First-principles data

PET-MAD-S 1.6 (machine-learned potential) gives Al2GaPAs2 (No. 1) a ΔH_f of -0.59 eV/atom.